When Ca6SbP5 in P31m, trigonal is calculated with HSE06 hybrid DFT (remark: doubtful: it includes the strain energy of another functional's geometry), the mixing enthalpy with respect to P-62m CaP and P-62m CaSb is 36.97 meV/atom.